Q: What does r2SCAN+rVV10 with HSE06 band edges give for a vertical GaS/BiITe heterostructure of monolayers?
A: The band offset CBM(GaS) − CBM(BiITe) is 1.09 eV.

Q: What does r2SCAN+rVV10 with HSE06 band edges give for a vertical PtTeS/ZrNBr heterostructure of monolayers?
A: The band offset CBM(PtTeS) − CBM(ZrNBr) is -0.834 eV.

Q: What does r2SCAN+rVV10 with HSE06 band edges give for a vertical PtTe₂/PtSSe heterostructure of monolayers?
A: The band offset CBM(PtTe₂) − CBM(PtSSe) is -0.0635 eV.

Q: What does r2SCAN+rVV10 with HSE06 band edges give for a vertical PtO₂/PbI₂ heterostructure of monolayers?
A: The band offset CBM(PtO₂) − CBM(PbI₂) is -0.488 eV.

Task: estimate the r2SCAN+rVV10 with HSE06 band edges result for a vertical Bi₂Se₃/CdI₂ heterostructure of monolayers.
Answer: band offset CBM(Bi₂Se₃) − CBM(CdI₂) -1.83 eV

Q: What does r2SCAN+rVV10 with HSE06 band edges give for LaOCl on BiOBr?
A: The band offset CBM(LaOCl) − CBM(BiOBr) is 2.69 eV.

Q: What does r2SCAN+rVV10 with HSE06 band edges give for a vertical MoSTe/Bi₂Te₂S heterostructure of monolayers (remark: unreliable, as it has next to no gap)?
A: The band offset CBM(MoSTe) − CBM(Bi₂Te₂S) is 1.41 eV.

Q: What does r2SCAN+rVV10 with HSE06 band edges give for a vertical PbO/phosphorene heterostructure of monolayers?
A: The band offset CBM(PbO) − CBM(phosphorene) is 1.81 eV.

Task: estimate the r2SCAN+rVV10 with HSE06 band edges result for MoTeS on WTeSe.
Answer: band offset CBM(MoTeS) − CBM(WTeSe) -0.773 eV

Q: What does r2SCAN+rVV10 with HSE06 band edges give for a vertical Sb₂Te₃/WS₂ heterostructure of monolayers?
A: The band offset CBM(Sb₂Te₃) − CBM(WS₂) is -0.672 eV.

Q: What does r2SCAN+rVV10 with HSE06 band edges give for BiBrTe on PtTeS?
A: The band offset CBM(BiBrTe) − CBM(PtTeS) is 0.550 eV.

Q: What does r2SCAN+rVV10 with HSE06 band edges give for a vertical MgCl₂/Bi₂Te₃ heterostructure of monolayers?
A: The band offset CBM(MgCl₂) − CBM(Bi₂Te₃) is 3.24 eV.